According to r²SCAN, Be2NiCo (space group Fm-3m) has a K0 of 210 GPa.
According to r²SCAN, BiLaSrCl2 (space group P3m1) has a K0 of 41 GPa.
According to r²SCAN, NaB3C (space group P4/mbm) has a K0 of 161 GPa.
According to r²SCAN, SnGaSr (space group P63/mmc) has a K0 of 43 GPa.
According to r²SCAN, PdScSi (space group P-62m) has a K0 of 141 GPa.
According to r²SCAN, TiNi2Zn (space group Fm-3m) has a K0 of 179 GPa.
According to r²SCAN, HgCuMgSc (space group P4/nmm) (without spin polarization) has a K0 of 82 GPa.
At the r²SCAN level, GaZnPt (space group F-43m) shows a K0 of 129 GPa.
At the PBE level, HgNiMnO4 (space group Imma) shows a K0 of 143 GPa.
According to r²SCAN, CdCuO2 (space group C2) has a K0 of 69 GPa.
According to r2SCAN+rVV10, PtHgCl6 (space group R-3) has a K0 of 40 GPa.
At the r²SCAN level, Co3LaB2 (space group Cmcm) shows a K0 of 134 GPa.